Simulation summary

We ran PET-OMat-S (machine-learned potential) on Mo2SnC (space group R3m, no. 160) and found that its formation energy per atom is 0.00 eV atom⁻¹.